DFT results

## InGeS (P-3m1, no. 164)
TASK results
excess of the minimum direct energy gap over Eg (DFT, TASK functional): 0.00 eV

## ordered Cd₀.₅Zn₀.₅S₂ (P2₁/c, no. 14)
TASK results
excess of the minimum direct energy gap over Eg (DFT, TASK functional): 0.23 eV

## Sb₂SeS₂ (Pnma, no. 62)
TASK results
excess of the minimum direct energy gap over Eg (DFT, TASK functional): 0.12 eV

## BaZnGeO₄ (barium zinc germanate) (P6₃, no. 173)
TASK results
excess of the minimum direct energy gap over Eg (DFT, TASK functional): 0.00 eV

## ordered W₀.₅Mo₀.₅S₂ (P-6m2, no. 187)
TASK results
excess of the minimum direct energy gap over Eg (DFT, TASK functional): 0.60 eV

## ordered Ga₀.₅Al₀.₅Ge₀.₅Si₀.₅As (P6₃mc, no. 186)
TASK results
excess of the minimum direct energy gap over Eg (DFT, TASK functional): 0.26 eV

## AuInO₂ (R-3m, no. 166)
TASK results
excess of the minimum direct energy gap over Eg (DFT, TASK functional): 1.02 eV